First-principles data

Task: estimate the r2SCAN+rVV10 result for LiCd2InTe4 (No. 121).
Answer: E_f -0.64 eV/atom

Q: What does r2SCAN+rVV10 give for AgZn2O(BO3) (No. 14)?
A: The E_f is -1.61 eV/atom.

Q: What does r2SCAN+rVV10 give for Cs8FeAu8I16Br7 (No. 1)?
A: The E_f is -0.84 eV/atom.

Task: estimate the r²SCAN result for BaNb4O6 (No. 123).
Answer: E_f -2.67 eV/atom

Q: What does B3LYP give for weberite-type La3TaO7?
A: The E_f is -3.69 eV/atom.

Q: What does r²SCAN give for Rh34AsS30 (No. 123) (no spin)?
A: The E_f is -0.54 eV/atom.

Task: estimate the r2SCAN+rVV10 result for AgZnInTe3 (No. 122).
Answer: E_f -0.39 eV/atom

Task: estimate the r²SCAN result for Zr8NbSi7O32 (No. 82).
Answer: E_f -3.32 eV/atom

Q: What does r²SCAN give for Ni6Cd2CN (No. 123)?
A: The E_f is -0.04 eV/atom.

Task: estimate the HSE result for B3 BeSe.
Answer: E_f -0.94 eV/atom

Task: estimate the r²SCAN result for Ti6GaSn (No. 38) (no spin).
Answer: E_f -0.31 eV/atom

Task: estimate the r²SCAN result for BaCu8As4 (No. 87).
Answer: E_f -0.28 eV/atom

Task: estimate the r2SCAN+rVV10 result for Ca2Sb2S5 (No. 14).
Answer: E_f -1.28 eV/atom

Task: estimate the r²SCAN result for PuMgRhIn3 (No. 51).
Answer: E_f -0.51 eV/atom

Q: What does r2SCANh give for Sr3GeO5 (No. 108)?
A: The E_f is -2.77 eV/atom.

Q: What does r2SCANh give for Ti8GeO3(CO3)15 (No. 1)?
A: The E_f is -1.99 eV/atom.

Q: What does r²SCAN give for Zr4SiTe2 (No. 62)?
A: The E_f is -0.83 eV/atom.

Q: What does r2SCAN+rVV10 give for Ba3(UO2)2(As2O7)(AsO4)2 (No. 15)?
A: The E_f is -2.49 eV/atom.

Q: What does r²SCAN give for K2CuP (No. 63)?
A: The E_f is -0.44 eV/atom.

Q: What does r2SCAN+rVV10 give for In4Sb2Se9 (P21/m)?
A: The E_f is -0.55 eV/atom.

Q: What does r2SCAN+rVV10 give for K2ZnS2 (No. 72)?
A: The E_f is -1.27 eV/atom.

Task: estimate the r2SCAN+D4 result for Bi3AsTe6 (No. 8).
Answer: E_f -0.18 eV/atom

Task: estimate the r2SCAN0 result for Ba7HgAl16O32 (P1).
Answer: E_f -3.26 eV/atom

Q: What does r²SCAN give for tau1-Fe3Al3Si2?
A: The E_f is -0.18 eV/atom.